monoclinic TaCo2CsSe6 (space group Cm)
functional: HSE
computed lowest direct bandgap: 1.23 eV

LiTiNSe (space group Pmmn)
functional: HSE
computed lowest direct bandgap: 0.43 eV